First-principles data

Formula; System; Functional; Remark; Al 2p CLS vs. the same atom with the defect absent [eV]
Al2O3 on Al0.25Ga0.75N(0001); "Al atom (bonded to 3 N at 1.90 to 1.99 Å and 1 Ga at 2.72 Å; 1.8 Å from the defect's centre; 3.7 Å into the Al0.25Ga0.75N from the interface at the Ga face (0001) of Al0.25Ga0.75N) at an N vacancy (charge -1; 4.0 Å into the Al0.25Ga0.75N from the interface at the Ga face (0001) of Al0.25Ga0.75N) in a stack"; r2SCAN ΔSCF on HSE06 geometries; "atoms' shifts narrowly missed their lab check; one small model of the interface; the glass has partly ordered; the frozen core made Al's shifts 12% off in test molecules"; -0.58